First-principles data

crystal & symmetry & system & functional & remark & result \\
\hline
InGaZnO4 & P2/m & point defect Zn_Ga, Ga and Zn ordered in rows, charge +1, spin 1, about Cs symmetry, nucleus: Zn with 5 O at 1.93 to 2.18 Å, part of the defect, 2.07 Å from the atom with the most spin & PBEsol on HSE06 geometries & the sign means little, as η is near 1 & quadrupole coupling eQVzz/h of ⁶⁷Zn -12.3 MHz \\
ZnO & - & V_Zn-Mg_Zn associate, charge -1, spin 1/2, about Cs symmetry, nucleus: Zn with 4 O at 1.96 to 1.99 Å, 4.81 Å from the atom with the most spin, mean of 2 alike & HSE06 & the sign means little, as η is near 1 & quadrupole coupling eQVzz/h of ⁶⁷Zn -3.46 MHz; field-gradient asymmetry η 1 \\